Computed values

Crystal, Space group, Theory, Minimum pitch between two waveguides at 1310 nm [nm]
YSbSe3, Pnma, "MPB, on r²SCAN with the gap of HSE06", 833